DFT results

Calculations on La5Sn3 (I4/mcm) with r2SCAN meta-GGA (remark: the magnetic order is undecided) yield a largest atomic moment of 0.37 μB, a magnetisation of 0.14 T, a size of the spin polarisation at Fermi level of 47 % and a lead of parallel spins over the best other order of 9 meV per magnetic atom.
Calculations on Ca3Cu2O5 (Immm) with rev-vdW-DF2 yield a largest atomic moment of 0.23 μB, a magnetisation of 0.00 T and a lead of parallel spins over the best other order of -5 meV per magnetic atom.
Calculations on Ti2CuH2 (I4/mmm) with r2SCAN meta-GGA yield a largest atomic moment of 0.18 μB, a magnetisation of 0.00 T, a size of the spin polarisation at Fermi level of 0.0 % and a lead of parallel spins over the best other order of -14 meV per magnetic atom.
With rev-vdW-DF2, we obtain for MoBr2F2 (Cmmm) a largest atomic moment of 0.58 μB, a magnetisation of 0.13 T, a size of the spin polarisation at Fermi level of 81 % and a lead of parallel spins over the best other order of 8 meV per magnetic atom.
With r2SCAN meta-GGA, we obtain for BePTi (P-62m) (remark: the magnetic order is undecided) a largest atomic moment of 0.15 μB, a magnetisation of 0.08 T, a size of the spin polarisation at Fermi level of 40 % and a lead of parallel spins over the best other order of 1 meV per magnetic atom.
Calculations on CoRe2 (P63/mmc) with DFT (PBE) yield a largest atomic moment of 0.33 μB, a magnetisation of 0.00 T, a size of the spin polarisation at Fermi level of 0.0 % and a lead of parallel spins over the best other order of -1 meV per magnetic atom.
Calculations on BaCrTe2 (Pmmn) with r2SCAN+rVV10 yield a largest atomic moment of 3.67 μB, a magnetisation of 0.35 T, a size of the spin polarisation at Fermi level of 100 % and a lead of parallel spins over the best other order of 6 meV per magnetic atom.
Calculations on As4Mn3 (C2/m) with r2SCAN meta-GGA yield a largest atomic moment of 3.34 μB, a magnetisation of 0.85 T, a size of the spin polarisation at Fermi level of 55 % and a lead of parallel spins over the best other order of 29 meV per magnetic atom.
With DFT (PBEsol), we obtain for In2LiSc (P4/mmm) (remark: the magnetic order is undecided) a largest atomic moment of 0.19 μB, a magnetisation of 0.04 T, a size of the spin polarisation at Fermi level of 11 % and a lead of parallel spins over the best other order of 3 meV per magnetic atom.